Computed values

We ran r²SCAN on an O atom (bonded to 4 Zn; to 1 In and 3 Zn without the defect; 2.19 Å from the defect) at interstitial H (charge -1; as a hydroxyl; nearest metals In at 2.6 Å, Zn at 2.6 Å, In at 2.6 Å, Zn at 2.7 Å and In at 2.9 Å) in amorphous oxide of In and Zn in the atomic ratio 1:1 (remark: not checked against measurements; a learned potential made the glass; it may ionize in a larger cell; metals trap two of the electrons, and in HSE06 such forms are almost never as stable as charge +1; without the cell's charged background, about 0.2 eV higher per unit of positive charge; with the core hole its sign may differ) and found that its initial-state ΔBE(O 1s) vs. the O mean in the defect-free film is 0.12 eV and its O 1s BE shift (initial state only, same atom, defective minus pristine) is 0.08 eV.

When an O atom (bonded to 1 In and 2 Ga; to 2 In and 2 Ga without the defect; 2.00 Å from the defect) at an O vacancy holding one H (charge +1; as H on metal; the missing O was bonded to 1 In, 1 Ga and 1 Zn; nearest metals In at 1.9 Å, Ga at 2.3 Å, Zn at 2.4 Å, In at 2.8 Å and In at 3.4 Å) in amorphous InGaZnO₄ is calculated with r²SCAN (remark: not checked against measurements; a learned potential made the glass; without the cell's charged background, about 0.2 eV higher per unit of positive charge; with the core hole its sign may differ), the initial-state ΔBE(O 1s) vs. the O mean in the defect-free film is 0.51 eV and the O 1s BE shift (initial state only, same atom, defective minus pristine) is 0.36 eV.

When an O atom (bonded to 3 In; 2.35 Å from the defect) at an O vacancy holding two H (charge 0; as two H on metals; the missing O was bonded to 4 In; nearest metals In at 2.2 Å, In at 2.2 Å, In at 2.2 Å, In at 2.3 Å and In at 3.7 Å) in amorphous phase of In-Ga-Zn-O with 4:1:1 cation stoichiometry is calculated with r²SCAN (remark: not checked against measurements; a learned potential made the glass; includes a lasting rearrangement of the glass; with the core hole its sign may differ), the initial-state ΔBE(O 1s) vs. the O mean in the defect-free film is -0.26 eV and the O 1s BE shift (initial state only, same atom, defective minus pristine) is 0.20 eV.

We ran r²SCAN on an O atom (bonded to 2 In and 2 Zn; 3.87 Å from the defect) at interstitial H (charge -1; as a hydroxyl; nearest metals In at 2.5 Å, Zn at 2.7 Å, In at 2.7 Å, In at 2.8 Å and Zn at 3.1 Å) in amorphous In-Ga-Zn oxide (In:Ga:Zn = 3:1:1) (remark: not checked against measurements; a learned potential made the glass; it may ionize in a larger cell; metals trap two of the electrons, and in HSE06 such forms are almost never as stable as charge +1; without the cell's charged background, about 0.2 eV higher per unit of positive charge; with the core hole its sign may differ) and found that its initial-state ΔBE(O 1s) vs. the O mean in the defect-free film is -0.17 eV and its O 1s BE shift (initial state only, same atom, defective minus pristine) is 0.08 eV.

We ran r²SCAN on an O atom (bonded to 2 In and 1 Ga; to 2 In and 2 Ga without the defect; 2.21 Å from the defect) at an O vacancy (charge +2; the missing O was bonded to 1 In and 2 Ga; nearest metals Ga at 1.8 Å, Ga at 2.2 Å, In at 2.7 Å, Ga at 3.5 Å and Ga at 3.5 Å) in amorphous oxide of In and Ga in the atomic ratio 1:2 (remark: not checked against measurements; a learned potential made the glass; includes a lasting rearrangement of the glass; without the cell's charged background, about 0.2 eV higher per unit of positive charge; with the core hole its sign may differ) and found that its initial-state ΔBE(O 1s) vs. the O mean in the defect-free film is -0.01 eV and its O 1s BE shift (initial state only, same atom, defective minus pristine) is 0.39 eV.

We ran r²SCAN on an O atom (bonded to 1 In, 1 Ga and 2 Zn; 3.63 Å from the defect) at an O vacancy (charge +2; the missing O was bonded to 1 In, 2 Ga and 1 Zn; nearest metals In at 2.2 Å, Ga at 2.2 Å, Ga at 2.4 Å, Zn at 3.1 Å and Ga at 3.2 Å) in amorphous phase of In-Ga-Zn-O with 4:2:3 cation stoichiometry (remark: not checked against measurements; a learned potential made the glass; the structure isn't a minimum in HSE06; without the cell's charged background, about 0.2 eV higher per unit of positive charge; with the core hole its sign may differ) and found that its initial-state ΔBE(O 1s) vs. the O mean in the defect-free film is 0.14 eV and its O 1s BE shift (initial state only, same atom, defective minus pristine) is 0.27 eV.

We ran r²SCAN on an O atom (bonded to 2 In and 1 Zn; 2.62 Å from the defect) at an O vacancy holding two H (charge +2; as one H on metal and a hydroxyl; the missing O was bonded to 2 Ga and 1 Zn; nearest metals Ga at 1.8 Å, Zn at 1.9 Å, Ga at 2.0 Å, Ga at 3.2 Å and Ga at 3.4 Å) in amorphous phase of In-Ga-Zn-O with 1:1:4 cation stoichiometry (remark: not checked against measurements; a learned potential made the glass; without the cell's charged background, about 0.2 eV higher per unit of positive charge; with the core hole its sign may differ) and found that its initial-state ΔBE(O 1s) vs. the O mean in the defect-free film is -0.61 eV and its O 1s BE shift (initial state only, same atom, defective minus pristine) is -0.18 eV.

We ran r²SCAN on an O atom (bonded to 1 In and 2 Ga; 3.46 Å from the defect) at an O vacancy holding one H (charge -1; as H on metal; the missing O was bonded to 3 In and 1 Ga; nearest metals Ga at 1.7 Å, In at 1.8 Å, In at 2.5 Å, Ga at 3.6 Å and Ga at 3.7 Å) in amorphous oxide of In and Ga in the atomic ratio 1:1 (remark: not checked against measurements; a learned potential made the glass; metals trap two of the electrons, and in HSE06 such forms are almost never as stable as charge +1; without the cell's charged background, about 0.2 eV higher per unit of positive charge; with the core hole its sign may differ) and found that its initial-state ΔBE(O 1s) vs. the O mean in the defect-free film is -0.18 eV and its O 1s BE shift (initial state only, same atom, defective minus pristine) is -0.17 eV.

We ran r²SCAN on an O atom (bonded to 2 In, 1 Ga and 1 Zn; 3.19 Å from the defect) at interstitial H (charge -1; as a hydroxyl; nearest metals Zn at 2.4 Å, Zn at 2.5 Å, In at 2.6 Å, In at 2.6 Å and In at 2.7 Å) in amorphous In-Ga-Zn oxide (In:Ga:Zn = 2:1:3) (remark: not checked against measurements; a learned potential made the glass; metals trap two of the electrons, and in HSE06 such forms are almost never as stable as charge +1; includes a lasting rearrangement of the glass; without the cell's charged background, about 0.2 eV higher per unit of positive charge; with the core hole its sign may differ) and found that its initial-state ΔBE(O 1s) vs. the O mean in the defect-free film is 0.26 eV and its O 1s BE shift (initial state only, same atom, defective minus pristine) is 0.11 eV.

We ran r²SCAN on an O atom (bonded to 4 Zn; 3.32 Å from the defect) at interstitial H (charge +1; as a hydroxyl; nearest metals Zn at 2.4 Å, In at 2.8 Å, Zn at 2.8 Å, Zn at 2.8 Å and In at 2.9 Å) in amorphous oxide of In and Zn in the atomic ratio 1:5 (remark: not checked against measurements; a learned potential made the glass; includes a lasting rearrangement of the glass; without the cell's charged background, about 0.2 eV higher per unit of positive charge; with the core hole its sign may differ) and found that its initial-state ΔBE(O 1s) vs. the O mean in the defect-free film is 0.20 eV and its O 1s BE shift (initial state only, same atom, defective minus pristine) is 0.00 eV.

We ran r²SCAN on an O atom (bonded to 2 In and 1 Zn; 1.60 Å from the defect) at interstitial H (charge +1; as a hydroxyl; nearest metals Zn at 2.2 Å, In at 2.6 Å, In at 2.7 Å, In at 2.8 Å and In at 2.9 Å) in amorphous In-Ga-Zn oxide (In:Ga:Zn = 10:1:1) (remark: not checked against measurements; a learned potential made the glass; without the cell's charged background, about 0.2 eV higher per unit of positive charge; with the core hole its sign may differ) and found that its initial-state ΔBE(O 1s) vs. the O mean in the defect-free film is -0.19 eV and its O 1s BE shift (initial state only, same atom, defective minus pristine) is 0.34 eV.

We ran r²SCAN on an O atom (bonded to 3 In and 1 Zn; 3.81 Å from the defect) at interstitial H (charge +1; as a hydroxyl; nearest metals Zn at 2.2 Å, Ga at 2.5 Å, In at 2.7 Å, In at 2.7 Å and In at 2.7 Å) in amorphous phase of In-Ga-Zn-O with 5:1:3 cation stoichiometry (remark: not checked against measurements; a learned potential made the glass; the structure isn't a minimum in HSE06; without the cell's charged background, about 0.2 eV higher per unit of positive charge; with the core hole its sign may differ) and found that its initial-state ΔBE(O 1s) vs. the O mean in the defect-free film is 0.20 eV and its O 1s BE shift (initial state only, same atom, defective minus pristine) is 0.12 eV.

We ran r²SCAN on an O atom (bonded to 2 Ga and 1 Zn; 3.16 Å from the defect) at interstitial H (charge +1; as a hydroxyl; nearest metals Zn at 2.4 Å, In at 2.5 Å, In at 2.8 Å, Ga at 2.9 Å and Zn at 2.9 Å) in amorphous phase of In-Ga-Zn-O with 1:3:2 cation stoichiometry (remark: not checked against measurements; a learned potential made the glass; without the cell's charged background, about 0.2 eV higher per unit of positive charge; with the core hole its sign may differ) and found that its initial-state ΔBE(O 1s) vs. the O mean in the defect-free film is -0.31 eV and its O 1s BE shift (initial state only, same atom, defective minus pristine) is 0.03 eV.

We ran r²SCAN on an O atom (bonded to 2 In and 1 Ga; to 2 In, 1 Ga and 1 Zn without the defect; 3.11 Å from the defect) at an O vacancy holding one H (charge -1; as H on metal; the missing O was bonded to 2 Ga and 1 Zn; nearest metals Ga at 1.7 Å, Ga at 1.9 Å, Zn at 2.4 Å, Ga at 2.6 Å and Ga at 3.7 Å) in amorphous phase of In-Ga-Zn-O with 2:1:1 cation stoichiometry (remark: not checked against measurements; a learned potential made the glass; the structure isn't a minimum in HSE06; metals trap two of the electrons, and in HSE06 such forms are almost never as stable as charge +1; without the cell's charged background, about 0.2 eV higher per unit of positive charge; with the core hole its sign may differ) and found that its initial-state ΔBE(O 1s) vs. the O mean in the defect-free film is -0.03 eV and its O 1s BE shift (initial state only, same atom, defective minus pristine) is -0.29 eV.

When an O atom (bonded to 1 In and 2 Ga; 2.69 Å from the defect) at an O vacancy holding two H (charge 0; as two H on metals; the missing O was bonded to 2 In, 1 Ga and 1 Zn; nearest metals In at 1.8 Å, Ga at 2.1 Å, Zn at 2.4 Å, In at 2.4 Å and In at 3.4 Å) in amorphous phase of In-Ga-Zn-O with 2:3:1 cation stoichiometry is calculated with r²SCAN (remark: not checked against measurements; a learned potential made the glass; with the core hole its sign may differ), the initial-state ΔBE(O 1s) vs. the O mean in the defect-free film is 0.48 eV and the O 1s BE shift (initial state only, same atom, defective minus pristine) is -0.06 eV.

When an O atom (bonded to 2 Ga and 1 Zn; to 1 In, 1 Ga and 2 Zn without the defect; 3.51 Å from the defect) at an O vacancy holding one H (charge +1; as H on metal; the missing O was bonded to 1 In and 2 Ga; nearest metals Zn at 2.0 Å, In at 2.3 Å, Ga at 2.7 Å, Ga at 3.1 Å and Ga at 3.4 Å) in amorphous In-Ga-Zn oxide (In:Ga:Zn = 1:4:1) is calculated with r²SCAN (remark: not checked against measurements; a learned potential made the glass; includes a lasting rearrangement of the glass; without the cell's charged background, about 0.2 eV higher per unit of positive charge; with the core hole its sign may differ), the initial-state ΔBE(O 1s) vs. the O mean in the defect-free film is 0.07 eV and the O 1s BE shift (initial state only, same atom, defective minus pristine) is -0.02 eV.

We ran PBEsol on r2SCAN geometries on the model's only O atom bonded to three Ta and one Ti in the amorphous Ta2O5 in a stack of non-crystalline Ta₂O₅ confined between the (001) faces of two TiN electrodes (remark: atoms' shifts narrowly missed their lab check; one small model of the interface; the shift's zero is unsure by a few tenths of an eV) and found that its initial-state O 1s binding-energy shift (relative to the mean line 3 to 5.5 Å from the metal in the amorphous Ta2O5) is 0.06 eV.

When an O atom (bonded to 1 In and 2 Zn; to 2 In and 2 Zn without the defect; 2.83 Å from the defect) at an O vacancy (charge +2; the missing O was bonded to 4 Zn; nearest metals Zn at 2.4 Å, Zn at 2.5 Å, Zn at 2.6 Å, Zn at 2.6 Å and Zn at 3.3 Å) in amorphous In-Zn oxide (In:Zn = 1:3) is calculated with r²SCAN (remark: not checked against measurements; a learned potential made the glass; includes a lasting rearrangement of the glass; without the cell's charged background, about 0.2 eV higher per unit of positive charge; with the core hole its sign may differ), the initial-state ΔBE(O 1s) vs. the O mean in the defect-free film is -0.01 eV and the O 1s BE shift (initial state only, same atom, defective minus pristine) is -0.08 eV.

We ran r²SCAN on an O atom (bonded to 1 Ga and 2 Zn; 3.28 Å from the defect) at interstitial H (charge -1; as a hydroxyl; nearest metals Ga at 2.5 Å, Ga at 2.6 Å, Zn at 2.7 Å, Zn at 2.7 Å and Zn at 3.0 Å) in amorphous phase of In-Ga-Zn-O with 2:1:2 cation stoichiometry (remark: not checked against measurements; a learned potential made the glass; it may ionize in a larger cell; metals trap two of the electrons, and in HSE06 such forms are almost never as stable as charge +1; includes a lasting rearrangement of the glass; without the cell's charged background, about 0.2 eV higher per unit of positive charge; with the core hole its sign may differ) and found that its initial-state ΔBE(O 1s) vs. the O mean in the defect-free film is -0.47 eV and its O 1s BE shift (initial state only, same atom, defective minus pristine) is -0.28 eV.

When an O atom (bonded to 4 In; 2.89 Å from the defect) at an O vacancy holding one H (charge +1; as H on metal; the missing O was bonded to 3 In; nearest metals In at 1.6 Å, In at 2.2 Å, In at 2.4 Å, In at 3.1 Å and In at 3.8 Å) in amorphous In₂O₃ is calculated with r²SCAN (remark: not checked against measurements; a learned potential made the glass; includes a lasting rearrangement of the glass; without the cell's charged background, about 0.2 eV higher per unit of positive charge; with the core hole its sign may differ), the initial-state ΔBE(O 1s) vs. the O mean in the defect-free film is -0.12 eV and the O 1s BE shift (initial state only, same atom, defective minus pristine) is -0.51 eV.

When an O atom (bonded to 2 In and 2 Ga; 3.40 Å from the defect) at interstitial H (charge +1; as a hydroxyl; nearest metals Zn at 2.3 Å, Zn at 2.5 Å, In at 2.7 Å, Ga at 2.9 Å and Ga at 3.0 Å) in amorphous In-Ga-Zn oxide (In:Ga:Zn = 2:2:1) is calculated with r²SCAN (remark: not checked against measurements; a learned potential made the glass; includes a lasting rearrangement of the glass; without the cell's charged background, about 0.2 eV higher per unit of positive charge; with the core hole its sign may differ), the initial-state ΔBE(O 1s) vs. the O mean in the defect-free film is -0.09 eV and the O 1s BE shift (initial state only, same atom, defective minus pristine) is 0.10 eV.

When an O atom (bonded to 2 In and 2 Zn; 2.90 Å from the defect) at an O vacancy (charge 0; the missing O was bonded to 2 In and 2 Zn; nearest metals In at 2.0 Å, Zn at 2.0 Å, Zn at 2.1 Å, In at 2.4 Å and Zn at 3.4 Å) in amorphous oxide of In and Zn in the atomic ratio 1:2 is calculated with r²SCAN (remark: not checked against measurements; a learned potential made the glass; it may ionize in a larger cell; with the core hole its sign may differ), the initial-state ΔBE(O 1s) vs. the O mean in the defect-free film is -0.36 eV and the O 1s BE shift (initial state only, same atom, defective minus pristine) is 0.17 eV.

When an O atom (bonded to 1 In, 1 Ga and 1 Zn; 3.01 Å from the defect) at an O vacancy holding one H (charge -1; as H on metal; the missing O was bonded to 2 Ga and 1 Zn; nearest metals In at 1.8 Å, Zn at 2.1 Å, Ga at 2.7 Å, In at 3.0 Å and Ga at 3.1 Å) in amorphous phase of In-Ga-Zn-O with 1:1:2 cation stoichiometry is calculated with r²SCAN (remark: not checked against measurements; a learned potential made the glass; it may ionize in a larger cell; metals trap two of the electrons, and in HSE06 such forms are almost never as stable as charge +1; without the cell's charged background, about 0.2 eV higher per unit of positive charge; with the core hole its sign may differ), the initial-state ΔBE(O 1s) vs. the O mean in the defect-free film is -0.48 eV and the O 1s BE shift (initial state only, same atom, defective minus pristine) is -0.18 eV.

We ran r²SCAN on an O atom (bonded to 1 Ga and 3 Zn; 3.53 Å from the defect) at an O vacancy holding two H (charge +2; as one H on metal and a hydroxyl; the missing O was bonded to 2 Ga and 1 Zn; nearest metals Ga at 1.4 Å, Zn at 1.9 Å, Ga at 2.3 Å, Zn at 3.6 Å and Zn at 3.6 Å) in amorphous Ga-Zn oxide (Ga:Zn = 1:5) (remark: not checked against measurements; a learned potential made the glass; includes a lasting rearrangement of the glass; without the cell's charged background, about 0.2 eV higher per unit of positive charge; with the core hole its sign may differ) and found that its initial-state ΔBE(O 1s) vs. the O mean in the defect-free film is 0.02 eV and its O 1s BE shift (initial state only, same atom, defective minus pristine) is -0.23 eV.

When an O atom (bonded to 2 In and 1 Zn; 2.80 Å from the defect) at interstitial H (charge -1; as a hydroxyl; nearest metals In at 2.4 Å, In at 2.5 Å, Ga at 2.6 Å, Zn at 2.7 Å and Zn at 2.8 Å) in amorphous In-Ga-Zn oxide (In:Ga:Zn = 3:1:2) is calculated with r²SCAN (remark: not checked against measurements; a learned potential made the glass; metals trap two of the electrons, and in HSE06 such forms are almost never as stable as charge +1; without the cell's charged background, about 0.2 eV higher per unit of positive charge; with the core hole its sign may differ), the initial-state ΔBE(O 1s) vs. the O mean in the defect-free film is -0.50 eV and the O 1s BE shift (initial state only, same atom, defective minus pristine) is -0.54 eV.

We ran r²SCAN on an O atom (bonded to 3 In and 1 Zn; to 1 In and 2 Zn without the defect; 2.63 Å from the defect) at interstitial H (charge -1; as H on metal; nearest metals Zn at 1.6 Å, Zn at 1.7 Å, In at 3.0 Å, Zn at 3.3 Å and In at 3.4 Å) in amorphous oxide of In and Zn in the atomic ratio 2:1 (remark: not checked against measurements; a learned potential made the glass; usually not the lowest form at this charge; without the cell's charged background, about 0.2 eV higher per unit of positive charge; with the core hole its sign may differ) and found that its initial-state ΔBE(O 1s) vs. the O mean in the defect-free film is -0.24 eV and its O 1s BE shift (initial state only, same atom, defective minus pristine) is -0.03 eV.

We ran r²SCAN on an O atom (bonded to 3 In and 1 Ga; 3.52 Å from the defect) at interstitial H (charge -1; as a hydroxyl; nearest metals In at 2.4 Å, In at 2.5 Å, In at 2.6 Å, Ga at 2.9 Å and In at 2.9 Å) in amorphous oxide of In and Ga in the atomic ratio 3:1 (remark: not checked against measurements; a learned potential made the glass; it may ionize in a larger cell; metals trap two of the electrons, and in HSE06 such forms are almost never as stable as charge +1; without the cell's charged background, about 0.2 eV higher per unit of positive charge; with the core hole its sign may differ) and found that its initial-state ΔBE(O 1s) vs. the O mean in the defect-free film is 0.24 eV and its O 1s BE shift (initial state only, same atom, defective minus pristine) is 0.12 eV.

When an O atom (bonded to 2 In and 2 Ga; to 1 In and 2 Ga without the defect; 2.56 Å from the defect) at an O vacancy holding one H (charge +1; as H on metal; the missing O was bonded to 2 In and 1 Ga; nearest metals In at 2.0 Å, In at 2.1 Å, Ga at 2.8 Å, In at 3.1 Å and Ga at 3.2 Å) in amorphous In-Ga oxide (In:Ga = 2:1) is calculated with r²SCAN (remark: not checked against measurements; a learned potential made the glass; includes a lasting rearrangement of the glass; without the cell's charged background, about 0.2 eV higher per unit of positive charge; with the core hole its sign may differ), the initial-state ΔBE(O 1s) vs. the O mean in the defect-free film is -0.61 eV and the O 1s BE shift (initial state only, same atom, defective minus pristine) is 0.14 eV.

When an O atom (bonded to 1 In, 1 Ga and 1 Zn; 3.81 Å from the defect) at an O vacancy holding one H (charge -1; as H on metal; the missing O was bonded to 1 In, 1 Ga and 1 Zn; nearest metals Ga at 1.6 Å, In at 2.2 Å, Zn at 2.9 Å, In at 3.3 Å and In at 3.5 Å) in amorphous phase of In-Ga-Zn-O with 5:1:6 cation stoichiometry is calculated with r²SCAN (remark: not checked against measurements; a learned potential made the glass; it may ionize in a larger cell; metals trap two of the electrons, and in HSE06 such forms are almost never as stable as charge +1; without the cell's charged background, about 0.2 eV higher per unit of positive charge; with the core hole its sign may differ), the initial-state ΔBE(O 1s) vs. the O mean in the defect-free film is -0.07 eV and the O 1s BE shift (initial state only, same atom, defective minus pristine) is 0.05 eV.

When an O atom (bonded to 2 In and 1 Ga; 2.94 Å from the defect) at an O vacancy (charge +2; the missing O was bonded to 2 In, 1 Ga and 1 Zn; nearest metals Zn at 2.5 Å, In at 2.8 Å, Ga at 2.8 Å, In at 3.3 Å and In at 3.5 Å) in amorphous phase of In-Ga-Zn-O with 3:2:1 cation stoichiometry is calculated with r²SCAN (remark: not checked against measurements; a learned potential made the glass; includes a lasting rearrangement of the glass; without the cell's charged background, about 0.2 eV higher per unit of positive charge; with the core hole its sign may differ), the initial-state ΔBE(O 1s) vs. the O mean in the defect-free film is -0.28 eV and the O 1s BE shift (initial state only, same atom, defective minus pristine) is 0.06 eV.